Calculated properties

r²SCAN gives a single Br atom inserted into amorphous Ti$_{37}$Al$_{27}$C$_{36}$ (in one cell, at the highest saddle of the easiest endless path, with nearby atoms Al 2.35, Ti 2.44, Al 2.60, Ti 2.64, Al 2.69 Å away) (remark: a learned potential made the glass; no mode is imaginary here, as the unstable one also moves the host) a vibrational frequency of Br in the fixed host (lowest of three modes) of 114 cm⁻¹, a vibrational frequency of Br in the fixed host (middle of three modes) of 140 cm⁻¹ and a vibrational frequency of Br in the fixed host (highest of three modes) of 229 cm⁻¹.